{"formula": "gaseous C2N2⁻", "case": "doublet, anion of: cyanogen", "xc": "ωB97X-D3(BJ)", "C-N bond length [Å]": 1.193, "C-C distance [Å]": 1.386}